three-coordinated Si defect (2 × Si, 1 × O neighbors) near the interface of Si(001) with HfSiO4, 0.6 Å into the Si from interface 2, the lower (001) face of Si against HfSiO4, total charge 0, reaction: Si-H + HF → Si-F + H2 / HSE (remark: one path at one site in one model; an end point may not be fully relaxed; not checked against measurements) / energy of the reaction end point, taking the isolated charge-neutral passivated site plus HF(g) as zero -0.80 eV / reaction energy referenced to isolated reactants, with the products fully separated -1.05 eV